DFT results

YSc5AlN7 in R3m, -1% uniaxial strain along [1-100]
functional: r2SCANh
computed energy band gap: 1.00 eV

monoclinic tungsten nitride (WN) in Cm
functional: optB86b-vdW
computed energy band gap: 0.00 eV